Simulation summary

ZnNiSi2O6 (C2/c, monoclinic) by r²SCAN+U -> mean atomic volume 11 Å^3/atom
C12H19Cl2N3OPd (P-1, triclinic) by r²SCAN+rVV10 -> electron effective mass m* 3.30 mₑ
Sc4MgO (C2/c, monoclinic) by r2SCAN -> mean atomic volume 20 Å^3/atom
Ba2MgTaO6 (Fm-3m, cubic) by r2SCAN -> bulk elastic modulus 127 GPa
HfGaSi (Cmcm, orthorhombic) by r2SCAN -> mean Bader effective charge Q_B of Hf 1.39 e, mean Bader effective charge Q_B of Ga -0.39 e, mean Bader effective charge Q_B of Si -1.01 e
ScPt6Cu (P4/mmm, tetragonal) by r2SCAN -> unscreened Drude plasma frequency ħω_p 5.50 eV, minimum unscreened ħω_p over polarizations 5.22 eV, solar absorptance α_s (opaque) 33 %, visible light transmission (VLT) through a 10 nm film 15 %, width of the photon-energy range with hyperbolic dispersion 0.00 eV, average interband ε₂ between 800 and 2500 nm 47
FrAlH4 (I4_1/amd, tetragonal) by r2SCAN -> energy separation between the two highest valence bands 0.00 eV
Ca2CuIn3 (Cm, monoclinic) by r2SCAN -> mean Bader effective charge Q_B of Ca 1.36 e, mean Bader effective charge Q_B of Cu -0.69 e, mean Bader effective charge Q_B of In -0.68 e